Calculated properties

compound; space group; case; method; remark; largest spin moment on one atom [μB]
Cs3SO4F; P-43m; Se substituting for F, 1 in 4; HSE06; doubtful: differences from other cells or methods may come from unequal k-meshes, smearings or other settings; 0.804
CoTeBr; Pmmn; -; PBEsol+SOC; -; 0.000